Computed values

Task: estimate the optB88-vdW on rev-vdW-DF2 geometries result for an ordered monolayer of the phosphonic acid C12H27O3P (R-PO(OH)2 → RPO3H* + ½ H2, R = dodecyl) on Nb(110) (clean surface) (2-molecule cell, 3.72 molecules/nm²) (remark: this kind of calculation missed its lab check; such changes were mostly too negative; noisy by about 0.05 eV).
Answer: overlayer-induced change in work function ΔW -1.98 eV

Q: What does HSE06 give for Ta_Zr–Sr_Zr in m-ZrO2 (charge -2, spin 1/2, about C1 symmetry, nucleus: Zr with 7 O at 1.99 to 2.32 Å, 3.92 Å from the atom with the most spin) (remark: hardly checked against measurements for such a metal; the isotropic part is numerically unsure by about 3 MHz; the isotropic part lacks core polarization)?
A: The ⁹¹Zr Fermi contact term A_iso is 6.78 MHz.

Task: estimate the HSE06 result for Cl-doped amorphous In-Ga-O (one Cl_O, In:Ga = 1:1) (O site originally coordinated by two Ga at 1.98 and 2.04 Å and two In at 2.16 and 2.54 Å) (remark: a learned potential made the glass; not checked against measurements; one site in one model).
Answer: Fermi level, counted upwards from the conduction band minimum, at which the ion takes two electrons and parts into a neutral O vacancy and a distant ion (charge +1) 1.20 eV

Q: What does ωB97M-V/SMD//B3LYP-D4 with 12 explicit outer waters and a learned potential's vibrations give for the aqueous conversion of [Zr(C5H8NO4)(OH)3(H2O)] (octahedral, singlet, ligand bound by 2 carboxyl O, protonated at amine N) to [Zr(C5H7NO4)(OH)2(H2O)2] (pentagonal bipyramidal, singlet, ligand bound by 1 amine N and 2 carboxyl O) (balanced by liquid water; ligand, in any protonation state: L-glutamate) (remark: not checked against measurements; unsure by about 10 kJ/mol)?
A: The ΔG⦵ at 25 °C is 8.0 kJ mol⁻¹.

Q: What does rev-vdW-DF2 give for the reaction Ni(iPr-amd)2(g) + 6 SiH2I2(g) → NiSi2(s) + 2 CH3CH(CH3)NC(CH3)NC(CH3)CH3(g) + 4 SiHI3(g) + 5 H2(g) (iPr-amd: N,N'-diisopropylacetamidinate) (remark: this method missed its lab check, putting depositions too far uphill)?
A: The E_elec(products) − E_elec(reactants) is -0.70 eV, the free energy of reaction, ΔGr, at 200 °C and a partial pressure of 1 bar for each gas is -3.52 eV, the free energy of reaction, ΔGr, at 300 °C and a partial pressure of 1 bar for each gas is -4.01 eV and the free energy of reaction, ΔGr, at 400 °C and a partial pressure of 1 bar for each gas is -4.52 eV.

Task: estimate the r2SCAN with semicore states result for a Ga atom (bonded to 4 O at 1.84 to 1.88 Å) in amorphous oxide of In and Ga in the atomic ratio 3:1 (undefected host, quenched structure no. 6) (remark: such values missed their lab check; a learned potential made the glass).
Answer: ⁷¹Ga quadrupole coupling C_Q (eQV_zz/h) -14.9 MHz

Task: estimate the HSE06 result for the Os_Si defect in β-Si3N4 (#176) (charge -1, spin 1/2, about Cs symmetry, nucleus: N with 2 Si at 1.67 Å and 1 Os at 1.89 Å, 1.89 Å from the atom with the most spin).
Answer: smallest-magnitude principal value of the ¹⁴N hyperfine tensor 3.35 MHz, intermediate-magnitude principal value of the ¹⁴N hyperfine tensor 5.60 MHz, largest-magnitude principal value of the ¹⁴N hyperfine tensor 13.5 MHz and core-polarization contribution to the ¹⁴N isotropic hyperfine coupling constant -1.11 MHz

Task: estimate the r2SCAN result for the (011) face of SnCu3 (#59) (D0a structure, axes b < c < a, 16.0 Å slab, relaxed in the 1×1 cell, cut between atomic planes 0.61 Å apart, with Cu outermost on both sides).
Answer: WF 4.35 eV

Q: What does HSE06 give for Sb_Sn–Ga_Sn in rutile SnO2 (#136) (minimum-energy configuration at every charge state) (remark: not checked against measurements)?
A: The formation energy relative to the unstrained crystal at -1.5% hydrostatic volume strain, defect charge 0 is -145 meV, the formation energy relative to the unstrained crystal at +1.5% hydrostatic volume strain, defect charge 0 is 135 meV, the strain-induced shift in formation energy under -2% in-plane biaxial strain on (001), charge state q = 0 is -202 meV, the strain-induced shift in formation energy under +2% in-plane biaxial strain on (001), charge state q = 0 is 137 meV, the strain-induced shift in formation energy for charge state q = 0, uniaxial stress along [100], ε = -1% is -18 meV and the strain-induced shift in formation energy for charge state q = 0, uniaxial stress along [100], ε = +1% is 18 meV.

Q: What does PBEsol ΔSCF on r2SCAN+rVV10 geometries give for a Ga atom (in C4H10Ga; bonded to 2 C, and to 2 O of the surface) of the adsorbed product of the step O-H* + GaEt3 → O-GaEt2* + C2H6 on hydroxyl-covered (0001) face of alpha-Al2O3 bearing 15.3 bridged OH groups per square nanometre (adsorbed at a surface density of 0.73 × 10¹⁴ per cm²) (remark: not checked against measurements; the product may have lower forms)?
A: The Ga 2p3/2 core-level shift (CLS) vs. gas-phase TEGa Ga bonded to 3 C is -1.66 eV.

Task: estimate the PBEsol on r2SCAN+rVV10 geometries result for perovskite-phase BaZrO3 with 1 zinc and 2 tantalum co-substituted for zirconium in every 8 formula units (most stable configuration found, fully relaxed, P4/mmm symmetry, pseudocubic a ≤ b ≤ c) (remark: not checked against measurements; its symmetry isn't settled).
Answer: mean Born effective charge Z*aa of Ta 7.18 e, mean Ta BEC along b 6.76 e, mean Z*cc(Ta) 6.76 e, mean Born effective charge Z*aa of Zr 6.14 e, mean Zr BEC along b 6.20 e and mean Z*cc(Zr) 6.20 e

Q: What does DD-r2SCAN give for interstitial C next to interstitial N in 4H-SiC (P63mc) (in its lowest form at each charge) (remark: not checked against measurements)?
A: The lowest principal value of the elastic dipole tensor for q = +1, EF = E_VBM (positive = expansive) is 5.3 eV, the intermediate principal value of the elastic dipole tensor (positive = expansive) for charge state +1, Fermi level at the VBM is 13.7 eV and the P1 in the +1 charge state for EF = Ev (elastic dipole principal values ordered P1 ≥ P2 ≥ P3, positive for dilatation of the crystal) is 62.9 eV.

Q: What does r2SCAN ΔSCF on r2SCAN+rVV10 geometries give for a C atom (in C6H18N3Zr; bonded to 3 H and N; one of 2 alike) of the adsorbed product of the step O-Zr(NEtMe)3* + NH3 → O-Zr(NH2)(NEtMe)2* + HNEtMe (earlier: Zr(NEtMe)4 binds at O-H and loses NEtMe as HNEtMe) on hydroxylated α-cristobalite SiO2(101) (single silanols, 4.9 OH/nm²) (adsorbed at a surface density of 0.61 × 10¹⁴ per cm²) (remark: not checked against measurements; the product may have lower forms)?
A: The C 1s core-level binding-energy shift relative to C bonded to 3 H and N in gaseous Zr(NEtMe)4, averaged over 4 such atoms is 0.02 eV, the initial-state part of the C 1s shift (relative to C bonded to 3 H and N in gaseous Zr(NEtMe)4, a mean over 4 such atoms) is 0.35 eV and the final-state (screening) part of the C 1s shift (relative to C bonded to 3 H and N in gaseous Zr(NEtMe)4, a mean over 4 such atoms) is -0.33 eV.

Q: What does r2SCAN give for the Mn_Al defect in rhombohedral AlLaO3 (#167) (total magnetization (μB): 3 for q = +1, 4 for q = 0) (remark: this method missed its lab check)?
A: The charge-state transition level (+/0) referenced to the VBM is 2.41 eV and the charge-state transition level (+/0) under the CBM is 1.98 eV.

Q: What does ωB97X-D3(BJ) give for the gas-phase ligand exchange PtH(CH3)2Cp + AlH3 → PtH2(CH3)Cp + AlH2(CH3)?
A: The ΔSTS (298 K, 1 bar, singlet, step 1 of 2, vs. separated reactants) is -162.4 J/(mol K) and the zero-point vibrational energy (ZPVE) of the transition state relative to the separated reactants for singlet step 1 of 2 is 7.9 kJ mol⁻¹.

Task: estimate the ωB97M-V//ωB97X-D3(BJ) result for gaseous Mo(NH2)2Cl2.
Answer: ground-state spin multiplicity 3

Q: What does optB88-vdW//rev-vdW-DF2 give for the decomposition of *CHNH to *CH and *NH over ScSi(010) terminated by both Sc and Si (lattice constants c < a < b) (remark: the same calculation in rev-vdW-DF2 missed its lab check)?
A: The energy barrier for the surface reaction from the adsorbed initial state is 1.12 eV.

Task: estimate the r2SCAN+rVV10 result for the etch step *HfF2 + HF(g) → *HfF2-F + H (on 1 O), where F is shared with Hf (HF splitting its H-F bond; once the site has reacted with 2 HF) on clean m-HfO2(001) (1.06 nm^2 surface supercell) (remark: not checked against measurements; a barrierless path may exist; a higher saddle may lie on the way; a lower path may exist; the saddle covers only a later part of the step; the saddle may be that of another motion; the surface is metastable, as it has a lower form).
Answer: activation energy from the adsorbed state 0.35 eV and relative energy of the transition state, with the separated reactants as zero -0.30 eV

Q: What does HSE06 (partly with r2SCAN force constants) + T-matrix and Boltzmann transport give for the W_Si defect in zinc-blende GeSi (#216) (modeled as ordered, spin-1/2 defects of charge -1 at 1 × 10²⁶ m⁻³, scattering by free carriers omitted) (remark: the same calculation in r2SCAN missed its lab check on dopants that give free carriers; leaves out scattering by the defect's spin or reorientation; from a small supercell, whose images affect the defect strongly; the real, disordered material conducts heat much less well; the force constants are rough)?
A: The average defect scattering rate of 0.5 THz phonons from mass contrast alone is 0.047 ns⁻¹, the average defect scattering rate of 1 THz phonons from mass contrast alone is 1.0 ns⁻¹, the average defect scattering rate of 1.5 THz phonons from mass contrast alone is 10 ns⁻¹, the average defect scattering rate of 2 THz phonons from mass contrast alone is 140 ns⁻¹, the average defect scattering rate of 3 THz phonons from mass contrast alone is 56 ns⁻¹ and the average defect scattering rate of 4 THz phonons from mass contrast alone is 37 ns⁻¹.

Task: estimate the rev-vdW-DF2//r2SCAN+rVV10 result for initially bare Ru(10-10), after adsorbing 13.1 Br per nm² (0.92 nm² cell) (remark: a rebuilt layer, which a real surface needn't reach; its electronic state is in doubt; r2SCAN+rVV10 missed its lab check on level shifts; r2SCAN+rVV10's magnetism here may be an artefact).
Answer: WF 6.15 eV and ΔWF vs. unmodified surface 1.14 eV

Q: What does rev-vdW-DF2 give for an adlayer of NH on Al/Cu-terminated θ-CuAl2(101) (1.41 nm² cell) (remark: not checked against measurements; lies above a mixture of thinner and denser layers in rev-vdW-DF2)?
A: The ΔEf per adsorbate at 2.1 nm^-2 vs. NH3(g) and H2(g), mean is -0.84 eV.

Task: estimate the HSE06 + one-dimensional multiphonon theory result for C on O's site in HfZrO4 (Pc) (on the O site with 2 Hf + 2 Zr neighbours at a mean 2.19 Å, net spin 1 μB at charge +5 and 0 μB at charge +4) (remark: it has rearranged away from the named sites; one charge is never the lowest (negative U); an unsure charge correction; a lower structure may be missing; from an extrapolated curve; other routes probably dominate; such values missed their lab check badly, and real capture can be far faster).
Answer: σn (direct multiphonon, 300 K, q = +5) 1.4e-23 cm², σn (direct multiphonon, 150 K, q = +5) 1.7e-24 cm², σn (direct multiphonon, 450 K, q = +5) 2.1e-22 cm², Cn (300 K, direct multiphonon capture, defect charge q = +5 before capture) 1.2e-16 cm³/s and Eσ for electron capture near 300 K, initial charge state q = +5 0.14 eV

Task: estimate the r2SCAN+rVV10//rev-vdW-DF2 result for the reaction Rh(hfac)* + H* → Rh* + Hhfac* on Rh(100) (Hhfac: hexafluoroacetylacetone (enol), hfac: hexafluoroacetylacetonate) (remark: this method puts whole depositions too far uphill; a bond is so stretched that an adsorbate may be little more than its pieces).
Answer: energy change of the surface reaction, each species adsorbed on its own 0.04 eV

Q: What does HSE06 give for polar orthorhombic (Pca21) Hf0.5Zr0.5O2 with La on 12.5% of the cation sites and F on 6.25% of the anion sites (stress-free, one quasi-random Hf14Zr14La4O60F4 cell)?
A: The εr^S (static, mean) is 24.2, the static dielectric tensor component ε11 at fixed strain, with 1 along the long axis a is 20.4, the static dielectric constant along b at fixed strain is 25.0 and the ε33^S (static, polar axis c) is 27.1.